Calculated properties

compound; space group; case; functional; remark; result
gaseous BCl3(PMe3); -; name: trichloro(trimethylphosphine)boron; G0W0@ωB97X-D3(BJ)//ωB97X-D3(BJ); -; "negative of the energy of occupied level 1 relative to vacuum, counted from the highest, degenerate levels grouped 10.0 eV; negative of the energy of occupied level 2 relative to vacuum, counted from the highest, degenerate levels grouped 10.3 eV; negative of the energy of occupied level 3 relative to vacuum, counted from the highest, degenerate levels grouped 10.7 eV; negative of the energy of occupied level 4 relative to vacuum, counted from the highest, degenerate levels grouped 11.4 eV; negative of the energy of occupied level 5 relative to vacuum, counted from the highest, degenerate levels grouped 13.1 eV; negative of the energy of occupied level 6 relative to vacuum, counted from the highest, degenerate levels grouped 13.3 eV"
β-Ga2O3; C2/m; Al_Ga-Li_Ga pair, charge 0, spin 1, on the Ga site with 4 O at a mean 1.84 Å and the Ga site with 6 O at a mean 2.00 Å, about C1 symmetry, nucleus: Li with 4 O at 1.84 to 1.98 Å, part of the defect, 1.96 Å from the atom with the most spin; PBEsol on HSE06 geometries; -; "⁷Li isotropic hyperfine coupling constant -2.35 MHz; ⁷Li dipolar hyperfine coupling T (A∥ = a_iso + 2T) -0.69 MHz; quadrupole coupling constant χ(⁷Li) 0.20 MHz; net spin within the atom's Voronoi cell -0.006 electrons"
amorphous ZrSiO4 with one added Ru atom; -; q = 0, mean over supercells; r2SCAN meta-GGA; "a learned potential made the glass; an electronic state is unsure"; "Bader charge on the ruthenium (Ru) atom at the migration transition state 0.40 e; total magnetic moment at the transition state of migration 1 μB; distance between Ru and the closest neighboring atom in the activated state of migration 1.98 Å; E_strain of the glass (transition state of migration) 1.39 eV"
dissociation of adsorbed CoCl2 into adsorbed CoCl and Cl on Co/Si-terminated CoSi(100) with 20.5 preadsorbed Co atoms per nm²; -; surface cell area 1.17 nm²; harmonic transition-state theory on RPBE//rev-vdW-DF2; it may split as it lands; "log10 k_fwd (s⁻¹) at 200 °C 12.2; log10 k_fwd (s⁻¹) at 300 °C 12.2; log10 k_fwd (s⁻¹) at 400 °C 12.3"
Mo2C; Pbcn; In migration by the vacancy mechanism, on Mo's site, paired with a vacancy of Mo, axes a < c < b; optB86b-vdW on r2SCAN geometries; not checked against measurements; vacancy–solute binding energy, positive for attraction 0.74 eV
intermediate of the gas-phase reaction Si(OCH3)3(CH2CH2CH3) + Si(OH)(OSiH3)3 → Si(OH)(OCH3)2(CH2CH2CH3) + Si(OCH3)(OSiH3)3; -; "singlet, with both the old and the new bonds; second reactant: a molecular model of a lone silanol; surface modeled: silica"; ωB97X-D3(BJ); -; "S − ΣS(free reactants) at 298 K, 1 bar -278.0 J/(mol K); sum of Hirshfeld charges on the atoms of the first reactant 0.12 e"
MoN; Pnma; solute Cr atoms, rich limits from the elemental reference phases or the onset of spontaneous vacancy formation, neglecting secondary compound phases; optB86b-vdW on r2SCAN geometries; "the same calculation in r2SCAN missed its lab check; the perfect host can distort, which makes this less sure; this route is in doubt"; "activation energy for Mo-vacancy-mediated diffusion at equilibrium under Mo-rich conditions, referenced to the most stable site 3.54 eV; N-rich equilibrium activation enthalpy of diffusion via V_Mo, with its most stable site as the zero of energy 2.46 eV"
amorphous ternary oxide containing indium and gallium in a mole ratio of 2 to 1; -; "In atom (bonded to 6 O; 2.89 Å from the defect) at interstitial H (charge -1; as a hydroxyl; nearest metals Ga at 2.4 Å, In at 2.5 Å, In at 2.7 Å, In at 2.9 Å and In at 3.0 Å)"; r2SCAN meta-GGA; "not checked against measurements; a learned potential made the glass; the structure isn't a minimum in HSE06; it may ionize in a larger cell; metals trap two of the electrons, and in HSE06 such forms are almost never as stable as charge +1; without the cell's charged background, about 0.2 eV higher per unit of positive charge; with the core hole its sign may differ"; "In 1s binding energy shift in the initial-state approximation, relative to the In mean in the pristine film 0.03 eV; In 1s binding energy shift without final-state effects, relative to the same atom in the absence of the defect 0.40 eV"
gaseous NbF2Cl; -; name: chlorodifluoroniobium; G0W0@ωB97X-D3(BJ)//ωB97X-D3(BJ); not checked against measurements; negative of the energy of occupied level 13 relative to vacuum, counted from the highest, degenerate levels grouped 36.5 eV
fluorinated monoclinic HfO2(-111), with 18.3 F per nm²; -; "reaction Hf(acnac)2* + F* + Hacnac(g) → Hf(acnac)3* + HF(g) (acnac = 4-iminopent-2-en-2-olate) at a top Hf atom (originally bonded to 6 F; already out on the surface, 6.3 Å from its lattice site), in a rebuilt form of the surface, 1.31 nm² cell"; ωB97M-V//r2SCAN+rVV10; "not checked against measurements; crowded by its periodic images; includes a rearrangement of the surface; the surface has many rebuilt forms, and lower ones may exist; the surface is metastable, as it has a lower form"; reaction energy of the ligand's uptake 0.26 eV
Al(CH3)2ClI* → Al(CH3)2Cl* + I* step on a η2-CuAl(001) slab with Al/Cu termination, Miller indices referred to axes b < c < a; -; -; r2SCAN+rVV10//rev-vdW-DF2; the same calculation in rev-vdW-DF2 missed its lab check; activation energy from the adsorbed reactant 0.50 eV
crystalline germanium (Fd-3m) with 3.4×10²⁰ cm⁻³ of vanadium impurities occupying 0.781% of the lattice sites; -; non-SOC calculation, ordered array of neutral impurities, host at its undoped r2SCAN lattice constants, conduction band edge defined at L; r2SCAN meta-GGA; not checked against measurements; "valence-band shift ΔEv relative to the undoped crystal, aligned at the host cores -0.046 eV; valence-band-edge spectral weight after doping 91 %; V share of the VB edge 4.9 %; VB edge exchange splitting (minority spin minus majority spin) 0.056 eV; dopant-induced CB edge shift (host-core reference) 0.044 eV; unfolded weight at the conduction band edge Ec 93 %"